[sX-LDA] Ge3 O16 Si1 Sr8 [P1] (remark: doubtful: it includes the strain energy of another functional's geometry): E_mix (ref. Sr₂SiO₄ and Sr₂GeO₄, both P21/c) = 3.065 meV per atom